{"compound": "strontium palladium boride SrPd4B", "space_group": "P6/mmm, No. 191", "method": "r2SCAN", "net moment [μB per atom]": 0.00}
{"compound": "V13O16", "space_group": "I-43m", "system": "face: (5 1 0)", "method": "r2SCAN", "mean surface energy of the equilibrium shape [J/m²]": 1.24, "flatness of the equilibrium shape": 1, "elongation of the equilibrium shape": 1, "formation energy of a 5 nm particle [eV per atom]": -2.362}
{"compound": "KThPt4 intermetallic", "space_group": "R-3m, No. 166", "method": "r2SCAN", "volume [Å³ per atom]": 20.0}
{"compound": "NiTcAsO7", "space_group": "P-3", "method": "r2SCAN+U+rVV10", "density [g/cm³]": 4.81, "energy above competing phases [meV/atom]": 12}